Crystal & Space group & System & Theory & Work function [eV] \\
\hline
orthorhombic BaAg$_{2}$VS$_{4}$(001) surface & I222, orthorhombic & top layer Ag, then 2 S & r2SCAN meta-GGA & 4.93 \\
tetragonal ThNi$_{2}$B$_{2}$C(101) surface & I4/mmm, tetragonal & top layer a half-occupied layer of Th, then Ni & r2SCAN meta-GGA & 2.44 \\
hexagonal ThAu$_{2}$(10$\bar{1}$0) surface & P6/mmm, hexagonal & top layer Th, then Au & r2SCAN meta-GGA & 2.66 \\
anti-Th3P4-type La$_{4}$Bi$_{3}$(110) surface & - & top layer a half-occupied layer of La, then Bi & r2SCAN+rVV10 & 2.73 \\
orthorhombic Sc$_{2}$Ge$_{3}$(101) surface & Immm, orthorhombic & top layer Ge, then Sc & r2SCAN meta-GGA & 4.32 \\
R-phase Mg$_{23}$Al$_{30}$(10$\bar{1}$1) surface & - & top layer Mg, then Al & r2SCAN meta-GGA & 3.71 \\
tetragonal La$_{5}$Cu$_{5}$O$_{13}$(100) surface & P4/m, tetragonal & top layer O, then CuO & r2SCAN meta-GGA & 5.14 \\
Mn3CoB4 & Pm & (100) surface, ending in half a plane of MnB over CoB & r2SCAN meta-GGA & 4.48 \\